Calculated properties

crystal  case  method  remark  result
amorphous InGaZnO4 (cooled at 270 K/ps)  O atom (bonded to 2 In and 1 Zn; 3.24 Å from the defect) at interstitial H (charge -1; as H on metal; nearest metals Zn at 1.6 Å, In at 2.1 Å, Ga at 2.3 Å, Ga at 2.9 Å and Ga at 3.0 Å)  r²SCAN  not checked against measurements; a learned potential made the glass; usually not the lowest form at this charge; without the cell's charged background, about 0.2 eV higher per unit of positive charge; with the core hole its sign may differ  O 1s BE shift (initial state only) vs. mean O BE of the defect-free film -0.13 eV; defect-induced initial-state shift in the O 1s binding energy of the same atom -0.11 eV
reaction Al(Me-amd)(CH3)* → Al(Me-amd)* + CH3* on Co(0001)  Me-amd: N,N'-dimethylacetamidinate  harmonic transition-state theory on rev-vdW-DF2  this method missed its lab check on barriers  log10(k_1/s⁻¹), forward step, T = 200 °C -4.6; log10(k_1/s⁻¹), forward step, T = 300 °C -2.1; log10(k_1/s⁻¹), forward step, T = 400 °C -0.3; log10 k_b (s⁻¹ per site, unit coverages) at 300 °C -3.8